Simulation summary

Q: What does r2SCAN+rVV10 give for an O atom (in C9H17N2O3Zr; bonded to 2 O) of the adsorbed product of the step O-Zr(C5H5)(NMe2)2* + O3 → O-Zr(C5H5)(NMe2)(NMeCH2-OOOH)* (earlier: ZrCp(NMe2)3 binds at O-H and loses NMe2 as HNMe2) on hydroxylated α-cristobalite SiO2(101) (single silanols, 4.9 OH/nm²) (surface concentration Γ = 0.61 nm⁻²) (remark: the product may have lower forms)?
A: The internuclear distance of the oxygen-oxygen bond is 1.43 Å and the vertical position with respect to the top non-H surface atom prior to adsorption is 1.1 Å.

Q: What does RPBE at r2SCAN's lattice give for a complex of the O self-interstitial and a Ti-for-In substitution (O_i–Ti_In) in c-diindium trioxide (charge state +2, C1 symmetry) (remark: further local modes may be missing)?
A: The oxygen–oxygen bond distance in the defect centre is 1.373 Å.

Task: estimate the RPBE at r2SCAN's lattice result for a complex of the O self-interstitial and the O self-interstitial (O_i–O_i) in A-lanthanum sesquioxide (C1-symmetric defect at the 6-fold O site, q = -2).
Answer: smallest bond distance r(O–O) at the defect (single-k-point sampling, 70-site cell) 1.471 Å and average distance of 3 La neighbors from the defect's O closest to La, 70-site supercell with one k-point 2.586 Å

Q: What does r2SCAN+rVV10 give for an O atom (bonded to O, and to Hf of the surface; accepting an H bond from N) of intact adsorbed O3 on HfO2(001) (monoclinic, aminated, 3.8 bridging NH2 + 3.8 bridging OH per nm²) (surface concentration Γ = 0.95 nm⁻²) (remark: the surface is metastable, as it has a lower form; at best metastable, as a reacted form is lower; a bond of the surface opens)?
A: The internuclear distance of the oxygen-oxygen bond is 1.41 Å, the O–Hf bond length to the surface is 2.12 Å, the accepted H-bond length (H···acceptor, N donor) is 2.24 Å and the vertical position with respect to the top non-H surface atom prior to adsorption is 0.6 Å.